Calculated properties

| crystal | system | method | nearest-neighbor C–B distance [angstrom] | C–B stretching force constant for the nearest B atom [eV/Å²] | shortest C–P distance around C (×2) [angstrom] | spring constant along the C–P axis for each of the 2 nearest P atoms [eV/Å²] |
|---|---|---|---|---|---|---|
| cubic BP | C interstitial (C_i), defect charge +1, spin magnetic moment 1 μB | r²SCAN | 1.44 | 31.6 | 1.75 | 17.6 |